Computed values

crystal	symmetry	system	functional	formation energy with Fermi level at valence band top (charge 0) [eV]	formation energy with Fermi level at valence band top (charge -1) [eV]
AgCuGa2Te2Se2	C2	Cu vacancy, in the growth that favours it most	r2SCAN+rVV10 with HSE06 band edges	0.34	0.39